Simulation summary

Crystal & Symmetry & System & Theory & Remark & Result \\
\hline
ScAlO3 perovskite & Pnma & - & HSE06 hybrid DFT & - & theoretical band-gap energy 6.57 eV \\
Li₃AgTe₂ & #224 & - & HSE06 hybrid DFT & - & theoretical smallest valence-to-conduction band separation at the same k-point 1.83 eV \\
InTcO₄(TeO₃) & #147 & - & HSE06+D3 & - & theoretical band-gap energy 3.35 eV \\
DyGa2 & P6/mmm & - & r2SCAN meta-GGA & - & E_form -0.77 eV per atom \\
Mg₃Cu₅As₄ & #6 & (100) face & learned potential, on a structure that it relaxed and DFT didn't & - & ΔE_ads of H* (MLFF energy, MLFF-optimised geometry) -0.25 eV; MLIP adsorption energy of CH₃ (MLIP-relaxed structure) 0.30 eV; ΔE_H* − ΔE_CH₃* (ML potential, structure optimized with the same potential) -0.55 eV \\
ScGa₂AlO₆ & #33 & - & HSE06 hybrid DFT & - & theoretical band-gap energy 5.59 eV \\
Th2Ru2In & P4/mbm & - & GGA-PBE & - & E_form -0.44 eV per atom \\
Pa₂Ni₆Ru₂P & #38 & - & r2SCAN meta-GGA & - & D_calc 11.17 g/cc; decomposition energy ΔEd (compound minus competing phases) 33 meV/atom; cohesion energy 5.67 eV per atom; DOS at the Fermi level 0.63 per eV per atom \\
NaBi₅Re₂O₁₆ & #2 & - & HSE06 hybrid DFT & - & theoretical smallest valence-to-conduction band separation at the same k-point 3.34 eV \\
LaIr₄B₄ & #137 & spin polarisation off & r2SCAN meta-GGA & - & theoretical band-gap energy 0.00 eV \\
YNb6Sn6 & P6/mmm & - & r2SCAN meta-GGA & - & E_form -0.36 eV per atom \\
MoSe₂ grown at 1100 °C with anion share 0.75, incorporating 10% WSe₂ and 10^20.65 niobium atoms per cm³ & - & - & VASP (PBEsol with hybrid band edges) & - & log10 of the free hole concentration p in cm⁻³ 20.65; acceptor ionisation energy 0.146 eV; log10 of the solid solubility limit in atoms/cm³ 20.77; supersaturation Δμ -0.0809 eV \\
InAs with 47% GaAs, doped with 10^18.45 cm⁻³ Cd, grown at 600 °C with anion share 0.2 and 10^−1 bar of hydrogen, annealed at 400 °C & - & - & HSE (33% exact exchange) defect energies in mass action & - & log10 of the free hole concentration p in cm⁻³ 18.32; base-10 logarithm of the compensating charge per cubic centimeter 15.09; supersaturation Δμ 0.135 eV \\
3R-silver cobalt oxide & - & - & r2SCAN+rVV10 & - & mean atomic volume 10.8 Å^3/atom \\
TaBO₄ (tantalum borate) & #141 & gap: HSE06, wavelength: 589, thickness: 500 & r2SCAN with independent particles and HSE06's gap, where absorption reaches 1 per μm & by direct transitions alone, 0.18 eV above the indirect gap & threshold energy hν for an absorption coefficient of 1 per micron 5.43 eV \\
BaPdAs & #198 & - & r2SCAN meta-GGA & - & mean atomic volume 26.0 Å^3/atom \\